Task: estimate the ωB97M-V/C-PCM//B3LYP-D4 result for the transformation of H₂O plus SiHF₂(OH) into SiF₂(OH)₂ plus H₂ under aqueous conditions (purely implicit solvation in pure water, undissociated molecules at 1 M) (remark: checked against only a few measurements).
Answer: ΔG of reaction (25 °C) -93.7 kJ mol⁻¹